| Crystal | Case | Theory | Remark | Quadrupole coupling C_Q of ¹⁷O [MHz] |
|---|---|---|---|---|
| InGaZnO4 in a low-density amorphous state at 4.75 g/cm³ | O atom (bonded to 2 In and 1 Ga; 3.24 Å from the defect) at an O vacancy (charge 0; the missing O was bonded to 2 In and 1 Zn; nearest metals In at 2.1 Å, In at 2.2 Å, Zn at 2.5 Å, Zn at 2.8 Å and Zn at 3.6 Å) | HSE06 on r2SCAN geometries | such values missed their lab check; a learned potential made the glass | 6.24 |